Computed values

TiIrCuAl (F-43m), (110) surface, d<sub>slab</sub> = 10.7 Å; r²SCAN; surface energy per unit area 1.88 J m-2
FePd<sub>6</sub>Zn<sub>5</sub> (C2/m), (100) surface, d<sub>slab</sub> = 13.0 Å; optB88-vdW (remark: doubtful: it includes the strain energy of another functional's geometry); surface energy per unit area 1.49 J m-2
Sc<sub>3</sub>Ga<sub>2</sub>N<sub>5</sub> (Immm), (010) surface, d<sub>slab</sub> = 8.9 Å; r²SCAN; surface energy per unit area 1.09 J m-2
Ta<sub>2</sub>Pd (Fmmm), (100) surface, d<sub>slab</sub> = 12.7 Å; r²SCAN; surface energy per unit area 2.71 J m-2